Calculated properties

the gas-phase ligand exchange TiHF3 + AlH3 → TiH2F2 + AlH2F was studied in ωB97X-D3(BJ), where its length of the new titanium–hydrogen bond in the first reaction product equals 1.68 Å, its Ti-H Mayer BO (bond formed, product 1) equals 0.97, its Hirshfeld charge of Ti in the first product equals 0.68 e, its Al–F internuclear separation for the new bond in the second-listed product equals 1.66 Å, its MBO of the newly formed Al–F bond in product 2 equals 1.08 and its Hirshfeld charge of the aluminum atom in the second product equals 0.61 e. Magnesium incorporated on the zinc sublattice adjacent to copper incorporated on the zinc sublattice in wurtzite ZnO (charge +1, spin 1, about C1 symmetry, nucleus: Mg with 4 O at 1.95 to 1.97 Å, part of the defect, 3.29 Å from the atom with the most spin) was studied in PBEsol on HSE06 geometries (remark: the isotropic part lacks core polarization), where its ²⁵Mg isotropic hyperfine coupling constant equals 0.35 MHz and its anisotropic ²⁵Mg hyperfine coupling constant b (A∥ = a + 2b) equals -0.09 MHz.